Computed values

[scalar-relativistic ωB97M-V] two-atom system of uncharged Ne and Re in free space, lowest electronic state found, relative to the separate atoms (remark: not checked against measurements): interaction energy at a separation of 0.25 Å = 7169.5 eV, interaction energy at a separation of 0.3 Å = 4597.4 eV, interaction energy at a separation of 0.35 Å = 3055.2 eV, interaction energy at a separation of 0.4 Å = 2114.4 eV, interaction energy at a separation of 0.45 Å = 1509.6 eV, interaction energy at a separation of 0.5 Å = 1098.1 eV
[scalar-relativistic r²SCAN] two-atom system of uncharged V and La in free space, lowest electronic state found, relative to the separate atoms (remark: not checked against measurements; r2SCAN's free V atom has a configuration that isn't the lowest in CCSD(T); r2SCAN's free La atom has a configuration that isn't the lowest in CCSD(T)): interaction energy at a separation of 1 Å = 149.4 eV, interaction energy at a separation of 1.1 Å = 94.43 eV, interaction energy at a separation of 1.2 Å = 60.25 eV, interaction energy at a separation of 1.3 Å = 37.72 eV, interaction energy at a separation of 1.4 Å = 22.87 eV, interaction energy at a separation of 1.5 Å = 13.20 eV